AuBiO4 (I-4) by r²SCAN (remark: doubtful: two programs disagree under PBEsol) → nearest-neighbor distance averaged over all atoms 1.992 Å, mean Bi-site bond distance (CN = 4) 2.059 Å
Mn7S3Te4 (Imm2), in the unit cell of Zn7S3Te4 by r²SCAN → nearest-neighbor distance averaged over all atoms 2.472 Å, mean Mn-site bond distance (CN = 4) 2.527 Å
CaMgSe2 (P4/mmm), -1.5% (100) biaxial strain, out-of-plane dimension fixed by r²SCAN → nearest-neighbor distance averaged over all atoms 2.825 Å, shortest Ca–X distance (X in the first shell) 2.825 Å, d_max from Ca to its first coordination shell 2.845 Å
TiVRu2Si4 (P4/mmm), in the unit cell of TiVNi2Si4 by GGA-PBEsol → nearest-neighbor distance averaged over all atoms 2.515 Å, mean Ru-site bond distance (CN = 12) 2.582 Å
Ti4Si3Pt (Cmmm), on the lattice of Ti4Si3Ge by r²SCAN → nearest-neighbor distance averaged over all atoms 2.622 Å, mean Pt-site bond distance (CN = 12) 2.782 Å
rock-salt KF, +1.6% (111) biaxial strain, out-of-plane dimension fixed by HSE06 → nearest-neighbor distance averaged over all atoms 2.718 Å, shortest F–X distance (X in the first shell) 2.718 Å, d_max from F to its first coordination shell 2.718 Å
K2Ba2BiSb (P-4m2), -2.25% (100) biaxial strain, out-of-plane dimension fixed by r²SCAN → nearest-neighbor distance averaged over all atoms 3.528 Å, shortest Sb–X distance (X in the first shell) 3.512 Å, d_max from Sb to its first coordination shell 3.551 Å
Na2H2ClF3 (Pm), +4.5% (001) biaxial strain, out-of-plane dimension fixed by HSE06 → nearest-neighbor distance averaged over all atoms 1.478 Å, shortest Na–X distance (X in the first shell) 2.254 Å, d_max from Na to its first coordination shell 2.980 Å